Calculated properties

Fe₂S₃Te in Pm by r²SCAN → states at Fermi level with spin-orbit coupling 0.40 per eV per atom
AgCaSn₂ in Cmcm by r²SCAN → states at Fermi level with spin-orbit coupling 0.35 per eV per atom
Hf₂Ni₉Y in R-3m by r²SCAN → states at Fermi level with spin-orbit coupling 0.77 per eV per atom, cohesive energy with spin-orbit coupling 5.18 eV/atom
IrMo₆N₂Ni₃ in P2₁ by r²SCAN → states at Fermi level with spin-orbit coupling 0.61 per eV per atom
IrLuO₆Ra₂ in Fm-3m by r²SCAN → states at Fermi level with spin-orbit coupling 0.29 per eV per atom
Pt₂TiZn in Pmmn by r²SCAN → states at Fermi level with spin-orbit coupling 0.35 per eV per atom, cohesive energy with spin-orbit coupling 4.99 eV/atom
Bi₆PdPt in C2/m by r2SCAN+rVV10 → states at Fermi level with spin-orbit coupling 0.57 per eV per atom
PdAu2Bi6 in P21/c by r2SCAN+rVV10 → states at Fermi level with spin-orbit coupling 0.50 per eV per atom